First-principles data

Crystal & Space group & Functional & Remark & Result \\
\hline
potassium cerium hafnium sulfide (K3Ce3HfS8) & No. 166 & r2SCAN+rVV10 & - & net magnetic moment μ 0.07 Bohr magnetons per atom \\
YHf2In4 intermetallic & No. 139 & DFT (r2SCAN) & - & interband imaginary permittivity ε″ at 0.5 eV 45; interband imaginary permittivity ε″ at 0.75 eV 46; interband imaginary permittivity ε″ at 1 eV 33; interband imaginary permittivity ε″ at 1.25 eV 24; interband imaginary permittivity ε″ at 1.5 eV 17; interband imaginary permittivity ε″ at 2 eV 16 \\
SrPtAuSn2 & P4/nmm & DFT (r2SCAN) & - & mean Bader charge on strontium atoms 1.44 e; mean Bader charge on platinum atoms -1.45 e; mean Bader charge on gold atoms -0.88 e; mean Bader charge on tin atoms 0.44 e \\
CaGeN2 & No. 33 & DFT (r2SCAN) & - & B/G 1.98; longitudinal elastic wave velocity (vl) 6.44 km/s; shear wave velocity 3.54 km/s; vm 3.94 km/s; θD 493 K; lower limit of lattice thermal conductivity 1.3 W/(m·K) \\
calcium manganese bromide (CaMn3Br8) & No. 166 & hybrid DFT (HSE06) & - & calculated band-gap energy 4.41 eV \\
AuInGa2 & R3m & DFT (r2SCAN) & - & interband imaginary permittivity ε″ at 3 eV 10; interband imaginary permittivity ε″ at 5 eV 2.8 \\
C10H12AgF3N2O2 & No. 2 & r2SCAN+rVV10 & - & C11 30.0 GPa; C12 17.6 GPa; C13 15.0 GPa; C22 24.8 GPa; C23 19.1 GPa; C33 32.1 GPa \\
Zr4Rh3Au intermetallic & No. 44 & DFT (r2SCAN) & metallic, and in good metals electrons carry most of the heat & B/G 4.41; longitudinal elastic wave velocity (vl) 4.62 km/s; shear wave velocity 1.93 km/s; vm 2.18 km/s; θD 245 K; lower limit of lattice thermal conductivity 0.67 W/(m·K) \\
Ti3CBi & No. 63 & DFT (r2SCAN) & - & E_form -0.59 eV atom⁻¹ \\
Ta14WIr & Cmmm & DFT (r2SCAN) & - & tantalum 5d occupation number per atom 4.0; tantalum 5d band centre (filled states only, Fermi level at zero) -1.90 eV; tungsten 5d occupation number per atom 5.1; tungsten 5d band centre (filled states only, Fermi level at zero) -2.05 eV; iridium 5d occupation number per atom 7.8; iridium 5d band centre (filled states only, Fermi level at zero) -3.68 eV \\
Y2AgZn3Ga4 intermetallic & No. 115 & DFT (r2SCAN) & - & reflectance at 450 nm 55 %; reflectance at 550 nm 57 %; reflectance at 633 nm 58 %; reflectance at 650 nm 59 % \\
Zr2Fe2Al & Immm & DFT (r2SCAN) & - & net magnetic moment μ 0.00 Bohr magnetons per atom \\
Sc3CoIr2 intermetallic & No. 65 & DFT (r2SCAN) & - & D(EF) with spin-orbit interaction 0.23 per eV per atom; cohesive energy with SOC 5.76 eV atom⁻¹ \\
potassium thallium uranium bromide (KTl2UBr6) & No. 146 & r2SCAN+U & - & shortest U–Br bond length 2.92 Å; shortest K–Br bond length 3.22 Å; shortest Tl–Br bond length 3.32 Å \\
SrMgPdZn intermetallic & No. 160 & DFT (r2SCAN) & - & modulus of the magnesium nuclear quadrupole coupling e²Qq/h 13.4 MHz; highest Mg NQR frequency 4.01 MHz; principal component of the electric field gradient at the palladium site 6.38 ×10²¹ V/m²; asymmetry parameter of the electric field gradient at Pd 0.00; modulus of the palladium nuclear quadrupole coupling e²Qq/h 102 MHz; highest Pd NQR frequency 30.5 MHz \\
Hg & No. 65 & DFT (r2SCAN) & - & mercury 5d occupation number per atom 10; mercury 5d band centre (filled states only, Fermi level at zero) -7.16 eV \\